{"compound": "Ga2HfMgO6", "space_group": "No. 146", "system": "[11-20] axis strained uniaxially by +1.2%", "method": "HSE06", "calculated smallest direct gap [eV]": 5.412}
{"compound": "SrInClBr2", "space_group": "P21/m", "system": "+2.4% biaxial strain in the (001) plane", "method": "PBEsol", "lowest optical phonon at the zone centre (negative if imaginary) [cm⁻¹]": 27.84, "mean electronic relative permittivity": 3.988, "long-wavelength refractive index (mean over directions)": 1.997}
{"compound": "OsSi2 (osmium disilicide)", "space_group": "No. 123", "method": "LDA", "elastic constant C33 [GPa]": 468.7, "elastic constant C44 [GPa]": 66.29, "Poisson's ratio (Hill average)": 0.290, "longitudinal speed of sound in a polycrystal [km/s]": 6.051, "transverse speed of sound in a polycrystal [km/s]": 3.290, "elastic Debye temperature [K]": 448.5}
{"compound": "Hg4Se2Te5Zn3", "space_group": "No. 160", "system": "+2.4% (11-20) biaxial strain", "method": "r2SCAN+SOC", "volume [Å³ per atom]": 31.4}
{"compound": "chalcopyrite silver thioaluminate", "space_group": "No. 122", "method": "r²SCAN", "lowest optical phonon at the zone centre (negative if imaginary) [cm⁻¹]": 37.02, "mean electronic relative permittivity": 5.263, "long-wavelength refractive index (mean over directions)": 2.294, "birefringence (extraordinary less ordinary index)": -0.076, "expt.": "refractive index = 2.3 (chalcopyrite)"}
{"compound": "AlPd2Pt2", "space_group": "No. 12", "method": "HSE06", "calculated band gap [eV]": 0.00}
{"compound": "ordered Zr0.75Ti0.25S2", "space_group": "No. 166", "system": "under an applied pressure of 2 GPa", "method": "TASK", "calculated smallest direct gap [eV]": 0.873}
{"compound": "ordered NaBeAs0.25P0.75", "space_group": "No. 107", "system": "under an applied pressure of 3 GPa", "method": "LDA", "calculated band gap [eV]": 1.41}